Calculated properties

When thermal atomic layer deposition of W on W(110) from WCl₆ and (CH₃)₂NNH₂, with WCl₆ dosed first (doses: 10 Pa for 2 s then 100 Pa for 10 s, with 5 s purges) is calculated with a mean-field microkinetic model on r²SCAN+rVV10//rev-vdW-DF2 (worse than guessing on published processes) (remark: this model missed its lab check; saturation is unsure, as dense layers rebuild the surface; no growth of W, with solid WCl3 favoured; that may be false, as this functional puts deposition too far uphill), the net W growth per cycle (200 °C) is 0.00 atoms/nm².